Q: What does r2SCAN+rVV10 give for a single Ru adatom on the Ru_0.75Ta_0.25 surface alloy on Ru(0001) (alloyed in the top layer only) (remark: functionals disagree on its spin; the added element's arrangement is assumed)?
A: The d(ad–Ru), shortest, most stable site is 2.41 Å, the Δz from the clean surface's topmost atom, at the most stable binding site is 1.73 Å, the Bader charge q in the most favorable site is -0.08 e and the adatom local spin magnetic moment, magnitude, by Hirshfeld analysis at the energetically most favourable site is 1.47 μB.